Simulation summary

1. InGaZnO4 quenched into the amorphous state at 270 K ps⁻¹, O atom (bonded to 1 In, 1 Ga and 1 Zn at 1.83 to 2.08 Å), defect-free, quenched sample 1: HSE06 on r2SCAN geometries (remark: such values missed their lab check; a learned potential made the glass) ¹⁷O quadrupolar coupling constant C_Q 5.05 MHz
2. splitting of surface-bound Ta(HCl)NCl2 into surface-bound TaNCl2 and HCl on the nitrogen-terminated (10-11) face of the epsilon phase of TaN: optB88-vdW//rev-vdW-DF2 (remark: the same calculation in rev-vdW-DF2 missed its lab check; freeing the products takes more than this barrier; no saddle was found on the path; a reactant or product has no intact minimum) ΔE_max of the proposed path vs. adsorbed reactant 0.00 eV
3. gaseous AlH(SiH3), name: hydrido(silyl)aluminium: ωB97M-V without VV10//ωB97X-D3(BJ) (remark: not checked against measurements) average static electronic dipole polarizability 11.4 Å³
4. the gas-phase ion-pair formation e⁻ + Si(O)H → SiO⁺ + H⁻ + e⁻: PBE0-D3(BJ)//ωB97X-D3(BJ) (remark: not checked against measurements) thermochemical threshold at 0 K 11.86 eV
5. CH3CH2CH2CH3 adsorbed on Ir(211): rev-vdW-DF2 (remark: this method missed its lab check) energy of adsorption (negative = exothermic) -0.68 eV, formation energy w.r.t. CH4(g) + H2(g) 1.27 eV
6. F/Si(100)-(2×1) (1 ML, one F per dimer atom), C atom (in C7H5CoO2; bonded to O and Co, and to Si of the surface) of reacted CoCp(CO)2 (inserted into a surface Si-Si bond), coverage 0.85 per nm²: r2SCAN ΔSCF on r2SCAN+rVV10 geometries (remark: not checked against measurements; other products may be lower) core-level C 1s binding-energy shift (relative to C bonded to O and Co in gaseous CoCp(CO)2) -2.14 eV, initial-state part of the C 1s shift (relative to C bonded to O and Co in gaseous CoCp(CO)2) 0.61 eV, final-state (screening) part of the C 1s shift (relative to C bonded to O and Co in gaseous CoCp(CO)2) -2.75 eV
7. SnO2 (P42/mnm) with a substitutional chlorine concentration of 1.7×10²¹ cm⁻³ (3.12% of the oxygen positions), periodic array of neutral dopants, at the undoped r2SCAN lattice, site symmetry mm2, no spin-orbit coupling: r2SCAN (remark: the same calculation in HSE06 missed its lab check; another form is close in energy, and other methods may prefer it) rigid-band blue shift of the absorption edge of the undoped host at the same electron density 1.818 eV, electron optical mass (pristine host, rigid-band model, same carrier concentration) 0.454 mₑ, unscreened plasma frequency ħω_p (rigid-band model of the undoped host, same electron density) 2.29 eV
8. Co at the Σ11 (113)[1-10] symmetric tilt grain boundary in fcc Cu, one solute atom per 0.85 nm²: PBEsol (remark: the same calculation in r2SCAN missed its lab check) segregation energy at the most stable site, relative to a substitutional site in bulk Cu (negative = favorable segregation) 0.04 eV
9. anatase (TiO2), Cu_{Ti}, charge +2, spin 5/2, about Cs symmetry, nucleus: Ti with 6 O at 1.83 to 2.32 Å, 3.33 Å from the atom with the most spin: DD-PBE0 on HSE06 geometries (remark: hardly checked against measurements for such a metal; a lower, rearranged state exists) ⁴⁷Ti isotropic hyperfine coupling constant 1.24 MHz, A_dip(⁴⁷Ti) (A∥ = A_iso + 2A_dip) 0.06 MHz
10. dissociative attachment process e + MoHCl2 → Cl + MoHCl⁻ in the gas phase: CCSD(T)//ωB97X-D3(BJ) (remark: not checked against measurements) thermochemical threshold at 0 K 2.06 eV
11. H-covered Ge(110), reaction SiH4(g) + H* → SiH3* + H2(g) (exchange with a surface group; the molecule's Si atom gives one of its own H atoms to the leaving group, and takes the surface's) at a surface Ge atom, 1.36 nm² cell: transition-state theory on ωB97M-V//r2SCAN+rVV10 with a CCSD(T) cluster correction (remark: not checked against measurements; a lower path may exist) log10 of the number of barrier crossings per second per free site from the gas at 1 Torr, 300 °C -15.2, log10 of the number of barrier crossings per second per free site from the gas at 1 Torr, 400 °C -12.1, log10 of the number of barrier crossings per second per free site from the gas at 1 Torr, 500 °C -9.7
12. wurtzite AlN with Mg on 16.7% of the cation sites and Hf on 16.7% of the cation sites, stress-free, one quasi-random Al32Mg8Hf8N48 cell: r2SCAN longitudinal acoustic velocity along c (open circuit) 7.70 km s⁻¹
13. Sn on Ga's site with added H near the interface of amorphous HfO2 on amorphous InGa3Zn2O8, 1.4 Å into the amorphous InGa3Zn2O8 from interface 1: HSE06 (remark: one site in one model; the passivant doesn't stay bonded at the defect) spin-only total magnetic moment of the supercell, charge state +2 0.00 μ_B
14. clean NiAl(110) slab, Ga atom (in C4H10Ga; bonded to 2 C, and to 2 Ni and Al of the surface) of reacted GaEt3 (split into C4H10Ga (on Al and Ni) and C2H5 (on Al and Ni)), coverage 1.08 per nm²: PBEsol ΔSCF on r2SCAN+rVV10 geometries (remark: not checked against measurements; other products may be lower) core-level Ga 2p3/2 binding-energy shift (relative to Ga bonded to 3 C in gaseous GaEt3, after adding the adsorbate-free surface's work function) -1.82 eV
15. two-atom system of uncharged C and Sc in free space, lowest electronic state found, head-on collision, by centre-of-mass energy: scalar-relativistic CCSD(T) (remark: not checked against measurements) internuclear separation at closest approach for E = 1 eV 1.348 angstrom, internuclear separation at closest approach for E = 3 eV 1.268 angstrom, internuclear separation at closest approach for E = 10 eV 1.110 angstrom, internuclear separation at closest approach for E = 30 eV 0.928 angstrom, internuclear separation at closest approach for E = 100 eV 0.719 angstrom, internuclear separation at closest approach for E = 300 eV 0.523 angstrom
16. gaseous Ir(O2CH)2⁺, triplet, cation of: bis(formato)iridium: ωB97M-V//ωB97X-D3(BJ) (remark: the singlet is spin-contaminated, so the true gap is probably about twice this) ΔE_elec(singlet − triplet) 0.24 eV